Simulation summary

When the etch step *AlCl + HCl(g) → *AlCl-Cl + H (on 1 N) (HCl splitting its H-Cl bond; once the site has reacted with 1 HCl) on bare AlN(10-10) (0.93 nm² cell) is calculated with HSE06-D3(BJ)//r2SCAN+rVV10 (remark: not checked against measurements; a barrierless path may exist; a higher saddle may lie on the way; the saddle covers only a later part of the step), the activation energy relative to the start of the reaction path is 0.36 eV and the barrier height relative to the separated reactants is -2.90 eV.
We ran r²SCAN on H-doped SnO2 (P42/mnm, 1.04% of O sites substituted, 5.7×10²⁰ cm⁻³) (periodic array of neutral dopants, at the undoped r2SCAN lattice, no spin-orbit coupling) (remark: the same calculation in HSE06 missed its lab check) and found that its m_opt,∥c (undoped host, RBA, matched electron concentration) is 0.303 m_e and its optical effective mass normal to c of the undoped host at the same electron density in the rigid-band approximation is 0.369 m_e.
When wurtzite AlN with Be on 8.33% of the cation sites and Ge on 8.33% of the cation sites (stress-free, one quasi-random Al40Be4Ge4N48 cell) is calculated with HSE06, the piezoelectrically stiffened longitudinal sound velocity along the c axis is 10.61 km/s.
When carbon substituting for oxygen (C(O)) in ferroelectric orthorhombic HfO2 (charge -1, spin 1/2, on the O site with 4 Hf at a mean 2.18 Å, about C1 symmetry, nucleus: O with 4 Hf at 2.12 to 2.26 Å, 2.53 Å from the atom with the most spin) is calculated with r2SCAN on HSE06 geometries (remark: the electron may be partly the host's own), the ¹⁷O nuclear quadrupole coupling e²Qq/h is -1.13 MHz and the local spin population from Voronoi analysis is 0.067 electrons.